DFT results

Formula  Functional  First-electron trap depth [eV]  Optical trap depth E_opt for the first electron [eV]  U parameter of the defect centre [eV]
4-coordinated vacancy neighboring one dopant atom in Sn-doped polar HfO₂ for Δμ(O) = −3.9 eV  HSE06 hybrid DFT  2.87  4.48  -0.510